Simulation summary

the hexagonal yttrium molybdenum antimonide Y6MoSb2 (10-10) surface [No. 189] (7.0 Å film) was studied in LDA, where its density of states within about 0.2 eV of the Fermi level equals 0.844 states/eV per atom.
tetragonal MoRu4Al3 intermetallic [No. 139] was studied in PBEsol, where its density of states within about 0.2 eV of the Fermi level equals 0.408 states/eV per atom, its shear modulus (Hill average) equals 119.1 GPa, its Young's modulus (Hill average) equals 307.6 GPa, its elastic constant C11 equals 409.9 GPa, its elastic constant C12 equals 160.7 GPa and its elastic constant C13 equals 164.7 GPa.